First-principles data

Formula, Space group, Case, Method, Remark, Result
monoclinic HfO2, -, "substitutional S on the O site next to substitutional Ti on the Hf site, defect charge +2, O site with CN = 3, host d(O–Hf) = 2.04–2.14 Å", DFT-r2SCAN, -, QTAIM charge of a single O atom 3.0 Å away from the defect centre -1.27 e; QTAIM charge of a single Hf atom 3.0 Å away from the defect centre 2.58 e; 2-atom average of the O net atomic charge (Bader) at 3.3 Å from the defect center -1.29 e; 2-atom average of the O net atomic charge (Bader) at 3.5 Å from the defect center -1.31 e; QTAIM charge of a single O atom 3.6 Å away from the defect centre -1.30 e; QTAIM charge of a single Hf atom 3.6 Å away from the defect centre 2.64 e
cubic ZnTe, -, "H at an interstitial site, charge -1, C2v symmetry, local vibrational mode: the highest of 4, an asymmetric Zn-H-Zn stretch", DFT-r2SCAN, -, "harmonic vibrational frequency 1375 cm^-1; harmonic vibrational frequency (64-site supercell, single k-point) 1402 cm^-1; harmonic wavenumber with deuterium substituted for the hydrogen atom of the defect 975 cm^-1"
solid Mg(C6H8B)2 (C6H8B has SMILES CB1C=C[CH-]C=C1), -, "molecular crystal, space group P21/c, 2 formula units per primitive cell", r2SCAN-D4//rev-vdW-DF2, "the same calculation in rev-vdW-DF2 missed its lab check on differences between like compounds; melting and decomposition are ignored; this method overstates metal-organics' vapor pressures, on average over tenfold; a very soft mode may overstate the entropy and pressure", vapour pressure at 25 °C expressed as log₁₀(p/Pa) 2.2; vapour pressure at 75 °C expressed as log₁₀(p/Pa) 4.2; vapour pressure at 125 °C expressed as log₁₀(p/Pa) 5.7; T_sub(P_vap = 1 Torr) 296 K
uncovered (0001) face of cobalt, -, "O atom (in C5MoO5; bonded to C; one of 3 alike) of the adsorbed product of the step Mo(CO)6 → Mo(CO)5* + CO*, coverage 1.19 × 10¹⁴ cm⁻²", RPBE ΔSCF on r2SCAN+rVV10 geometries, not checked against measurements; the product may have lower forms, O 1s XPS chemical shift (work function of the adsorbate-free surface added) from O bound to C in gas-phase molybdenum hexacarbonyl -2.51 eV
GaAlAs2 (P-4m2) at a substitutional Mg doping level of 1.4×10²¹/cm³ (12.5% of Al positions), -, "neutral dopants arranged periodically in an ordered alloy, fixed undoped r2SCAN cell, without spin-orbit interaction", LAK on r2SCAN geometries, not checked against measurements, "energy of the VBM above the Fermi level for the undoped host at the same hole concentration, assuming rigid bands 0.285 eV; electronic density of states at EF from the undoped band structure, held rigid with the same number of valence band holes 7.7e+21 per eV per cm³"
P-for-C substitution at a C dangling bond with three Si back-bonds near the Al2O3/4H-SiC(0001) interface, -, "1.1 Å deep in 4H-SiC, interface 2, C-face (000-1) 4H-SiC/Al2O3", DFT-HSE06, one site in one model; not checked against measurements, passivation reaction energy (negative if exothermic) exchanging atoms with black P and graphite (Fermi level at mid-gap of 4H-SiC) -0.55 eV
zincblende SiGe, "F-43m, #216", "substitutional C on the Si site next to a Si monovacancy, an ordered alloy, charge -1, Cs symmetry, local vibrational mode: the 2nd highest of 3", RPBE at r2SCAN's lattice, the ground state's spin is unsure; the cell may be too small, "harmonic vibrational frequency (64-site supercell, single k-point) 515 cm^-1"
B4 ZnO, -, "substitutional Mo on the Zn site, q = +3, spin 1/2, defects at 1×10²⁶ m⁻³, phonon-electron scattering omitted, mean over crystal directions", r2SCAN + T-matrix and Boltzmann transport, this method missed its lab check on dopants that give free carriers; the defect's scattering is probably a little low; leaves out scattering by the defect's spin or reorientation, lattice thermal conductivity (LTC) at T = 200 K 29.8 W m⁻¹ K⁻¹; lattice thermal conductivity (LTC) at T = 400 K 17.8 W m⁻¹ K⁻¹; lattice thermal conductivity (LTC) at T = 600 K 12.7 W m⁻¹ K⁻¹
a-InGaZnO (In:Ga:Zn = 1:3:2), -, "O atom (neighbours Ga at 1.85 Å (which has 4 O), Ga at 1.88 Å (4 O), Zn at 1.96 Å (4 O); 3.54 Å from the defect) at an O vacancy (charge 0; the missing O was bonded to 1 Ga and 3 Zn; nearest metals Zn at 1.2 Å, Ga at 1.4 Å, Zn at 3.0 Å, Zn at 3.2 Å and Ga at 3.2 Å)", LAK on r2SCAN geometries, such values missed their lab check; a learned potential made the glass; includes a lasting rearrangement of the glass, NQCC C_Q for ¹⁷O 4.62 MHz; EFG asymmetry parameter η 0.20
"SiO2 (amorphous, surface OH: 4.1 nm⁻²)", -, "band of the rock of CH3 bonded to Si (the highest in wavenumber of 3 such; 2 modes per cell) at the reacting site after the step O-H* + SiMe3(OMe) → O-SiMe2(OMe)* + CH4, computational cell 1.5 nm² in area", r2SCAN+rVV10, "not checked against measurements; one small patch, and a learned potential made the glass; the product may have lower forms", surface-normal component of the infrared intensity per cell 51 km/mol
elementary step SiBr2N(CH3)2* → N(CH3)2* + SiBr2* over Mo/Si-terminated MoSi2(110) (tetragonal phase), -, -, r2SCAN+rVV10//rev-vdW-DF2, not checked against measurements, reaction energy at infinite separation of the adsorbed species 0.03 eV
α-Al2O3, -, "substitutional Si on the Al site next to substitutional Zn on the Al site, minimum-energy configuration at every charge state", DD-r2SCAN, the pair may not be bound; its two charges lie on unlike sites or axes; not checked against measurements, "transition level ε(0/2-) measured from the VBM 8.77 eV; pressure dependence of the (0/-2) level above EV, d(ET − EV)/dP 40 meV/GPa; pressure coefficient of EC − ε(0/-2) 10 meV/GPa"
dangling bond of Si3≡Si• type near the Si(001)/SiO2 interface (model 3), -, "0.8 Å into the Si from interface 2, total charge 0, reaction: Si• + HF → Si-F + H", r2SCAN + transition-state theory with a kT/h prefactor, "one path at one site in one model; the released atom ends up bonded, not free; not checked against measurements", "log10(k_forward [s⁻¹]), ZPE included, at 125 °C 2.1; log10(k_forward [s⁻¹]), ZPE included, at 400 °C 6.7"
"TaBr dissociation (TaBr* → Ta* + Br*) on Al3Ta(110), Al terminated, at an Al precoverage of 6.5 per nm²", -, slab area 1.4 × 10⁻¹⁴ cm² per cell, rev-vdW-DF2, "the barrier may be too high, as the path starts above the reactants' lowest state; the surface itself rearranges", "Ta–Br distance in the transition state, breaking bond 3.90 Å; imaginary frequency of the transition state (magnitude, rigid slab) 24 cm^-1; net charge on the adsorbate at the saddle point (Bader partitioning) -1.68 e; ΔE_ZPE‡ for the forward reaction 0.00 eV"
amorphous Ga2O3, -, "one N2 molecule, at one cell's bottleneck, centred 1.81 Å from the nearest atom of the undisturbed glass, closest contact N to O 2.26 Å", rev-vdW-DF2 on r2SCAN+rVV10 geometries, "not checked against measurements; a learned potential made the glass; bonds of the glass change; for the intact gas, which may also react with the glass; the barrier is only a lower bound for its path", "percolation barrier for permeation through the glass, measured from the free gas 3.61 eV; Ea for diffusion (highest transition state on the easiest route through the glass vs. the most stable site) 2.39 eV"
"InGaZnO4 (amorphous, surface OH: 6.9 nm⁻²)", -, "band of the bend of OH bonded to Ga (one mode per cell) at the reacting site before the step O-H* + O-Si(SiCl3)Cl2* → (O)2Si(SiCl3)Cl* + HCl (earlier: Si2Cl6 binds at O-H and loses Cl as HCl; SiCl3 = trichlorosilyl), computational cell 1.2 nm² in area", rev-vdW-DF2, "not checked against measurements; one small patch, and a learned potential made the glass", surface-normal component of the infrared intensity per cell 8.6 km/mol
"GaN(0001), 3/4 OH- and 1/4 H2O-terminated at the surface Ga atoms", -, "reaction O-H* + Si2Cl6 → O-Si(SiCl3)Cl2* + HCl (first ligand exchange; SiCl3 = trichlorosilyl), slab model with a 1.05 nm² lateral cell", transition-state theory on rev-vdW-DF2//r2SCAN+rVV10, r2SCAN+rVV10 missed its lab check on barriers; a more strongly bound state lies off this path; other bonds change too; the polar slab has an unscreened field, log10 of the rate coefficient in s⁻¹ for crossing the barrier out of the adsorbed state at 100 °C 6.3; log10 of the rate coefficient in s⁻¹ for crossing the barrier out of the adsorbed state at 200 °C 8.0; log10 of the rate coefficient in s⁻¹ for crossing the barrier out of the adsorbed state at 300 °C 9.2; log10 of the rate coefficient in s⁻¹ for crossing the barrier out of the adsorbed state at 400 °C 10.0
gaseous RuO(CH2CHCHCH2)(CO)2, -, -, ωB97M-V//ωB97X-D3(BJ), -, lowest-energy spin multiplicity 1
fluorine substituting for oxygen in amorphous gallium zinc oxide with Ga:Zn = 2:1, -, "on a host O site, original nearest neighbours Ga (1.83 Å), Ga (1.84 Å) and Zn (2.02 Å)", DD-PBE0, a learned potential made the glass; not checked against measurements; one site in one model, "energy of the oxygen vacancy filling reaction with half a molecule of F2 (defect charge 0 unfilled and +1 filled, Fermi level at the conduction band minimum, negative if favoured) -3.50 eV; energy of the oxygen vacancy filling reaction with half a molecule of F2 (defect charge +2 unfilled and +1 filled, Fermi level at the conduction band minimum, negative if favoured) -6.03 eV"
aqueous reduction reaction [GeF2(OH)4]²⁻ + 2 H⁺ + 2 e⁻ ⟶ [GeOF2]²⁻ + 3 H2O, -, -, ωB97M-V/SMD//B3LYP-D4 with 12 explicit outer waters plus a DLPNO-CCSD(T) correction found without them, the method's mean absolute error on like measurements is 0.08 V, standard reduction potential vs. SHE -0.22 V
γ-InSe (R3m) with Si on 6.25% of the In sites (1.1×10²¹ cm⁻³), -, "bulk layered crystal, periodic array of neutral dopants, site beside 3 Se and 1 In (in its layer's upper half, along z), at the undoped r2SCAN+rVV10 lattice, site symmetry 3m, no spin-orbit coupling", HSE06 on r2SCAN+rVV10 geometries, "not checked against measurements; another form is close in energy, and other methods may prefer it", ΔE of the lowest split CBM level (doped minus undoped) -0.432 eV; spectral weight of the lowest level of the split conduction band edge 63 %; energy shift on doping of the second-lowest component of the split conduction band minimum 0.368 eV; unfolded spectral weight of the second-lowest component of the split conduction band minimum 33 %
a Si dangling bond (backed by two N and one O) with Al in place of the Si near the interface of Si4O5N2 on Si(001), -, 4.1 Å into the amorphous Si4O5N2 from interface 1, DFT-HSE06, one site in one model; shallow levels aren't counted, thermodynamically stable charge state across the entire band gap of Si 0.00 e
cubic BN (F-43m) containing 1.3×10²¹ cm⁻³ substitutional O on N sites (1.56% site fraction), -, "neutral dopants in a periodic supercell, undoped r2SCAN lattice parameters, without SOC", TASK on r2SCAN geometries, not checked against measurements, "Fermi level referenced to the CBM in the charged, jellium-compensated undoped cell with as many conduction electrons 0.510 eV"
a-In-Zn-O (cation ratio In:Zn = 1:2), -, "In atom (with a share of the trapped electrons; neighbours O at 2.11, 2.16, 2.24 and 2.26 Å; nearest metal In at 2.98 Å; 3.97 Å from the defect) at interstitial H (charge -1; as a hydroxyl; nearest metals Zn at 2.7 Å, In at 2.7 Å, Zn at 2.8 Å, Zn at 3.1 Å and Zn at 3.1 Å)", HSE06 on r2SCAN geometries, "such values missed their lab check, which had only other elements; a learned potential made the glass; it may ionize in a larger cell; metals trap two of the electrons, and in HSE06 such forms are almost never as stable as charge +1; includes a lasting rearrangement of the glass", ¹¹⁵In quadrupolar coupling constant C_Q 293 MHz; EFG asymmetry parameter η 0.49